Calculated properties

[r2SCAN+rVV10] m-Hf₀.₅Zr₀.₅O₂ (1̄11) slab in vacuum (P21/c, 5 cation layers), Hf and Zr in alternate planes, with 4 × (O replaced by NH) on each face per 44 Å² cell (remark: not checked against measurements): cation layer 1–2 spacing change vs. bulk (layer 1 at surface, avg. of both sides) = -0.6 %, cation layer 2–3 spacing change vs. bulk (layer 1 at surface, avg. of both sides) = 0.3 %
[r2SCAN+rVV10] freestanding (111)-oriented HfO₂ thin film 10 cation layers thick, cut from the ferroelectric orthorhombic Pca2_1 phase, polar axis c, bare (remark: this method missed its lab check): Δd_1,2/d_bulk (cation layers counted from the positive-polarization face) = 0.2 %, Δd_2,3/d_bulk (cation layers counted from the positive-polarization face) = 0.6 %, Δd_3,4/d_bulk (cation layers counted from the positive-polarization face) = 0.7 %, Δd_4,5/d_bulk (cation layers counted from the positive-polarization face) = 0.7 %, Δd_5,6/d_bulk (cation layers counted from the positive-polarization face) = 0.7 %, Δd_6,7/d_bulk (cation layers counted from the positive-polarization face) = 0.7 %
[r2SCAN+rVV10] freestanding (010)-oriented ZrO₂ thin film 2 cation layers thick, cut from the ferroelectric orthorhombic Pca2_1 phase, polar axis c, with 2 H2O taken up on each face per 27 Å² cell (remark: not checked against measurements): cation layer 1–2 spacing change vs. bulk (layer 1 at surface, avg. of both sides) = -1.9 %
[r2SCAN+rVV10] (010)-oriented freestanding β-Ga₂O₃ (C2/m) film 10 cation layers thick, indexed on a 12.2 × 3.0 × 5.8 Å cell, with 2 H2O taken up on each face per 69 Å² cell (remark: not checked against measurements; sensitive to the arrangement of H): cation interlayer relaxation Δd_1,2 vs. bulk (counted from the higher-E_vac surface) = 7.6 %, cation interlayer relaxation Δd_2,3 vs. bulk (counted from the higher-E_vac surface) = -3.3 %, cation interlayer relaxation Δd_3,4 vs. bulk (counted from the higher-E_vac surface) = 2.1 %, cation interlayer relaxation Δd_4,5 vs. bulk (counted from the higher-E_vac surface) = -0.9 %, cation interlayer relaxation Δd_5,6 vs. bulk (counted from the higher-E_vac surface) = -0.1 %, cation interlayer relaxation Δd_6,7 vs. bulk (counted from the higher-E_vac surface) = 0.9 %
[r2SCAN+rVV10] unsupported (001) slab of rutile GeO₂ (space group P42/mnm) containing 10 cation layers, 2×2 cell, with 4 HF taken up on each face per 78 Å² cell (remark: not checked against measurements): cation layer 1–2 spacing change vs. bulk (layer 1 at surface, avg. of both sides) = -9.9 %, cation layer 2–3 spacing change vs. bulk (layer 1 at surface, avg. of both sides) = 5.1 %, cation layer 3–4 spacing change vs. bulk (layer 1 at surface, avg. of both sides) = -2.7 %, cation layer 4–5 spacing change vs. bulk (layer 1 at surface, avg. of both sides) = 1.8 %, cation layer 5–6 spacing change vs. bulk (layer 1 at surface, avg. of both sides) = -1.5 %